Simulation summary

ZnInGaO4 (Cmcm) (at 600 K) was studied in DFT (r2SCAN), where its median free path ℓ of the phonons that carry heat equals 34 nm, its median group velocity of heat-carrying phonons equals 3.2 km s⁻¹ and its median τph (heat carriers) equals 9.4 ps.